Compound, Space group, Functional, Remark, Structural energy difference relative to the P4/mmm form [meV atom⁻¹]
orthorhombic ordered W₀.₅Mo₀.₅, Cmmm, r2SCAN, doubtful: it includes the strain energy of another functional's geometry, 3.61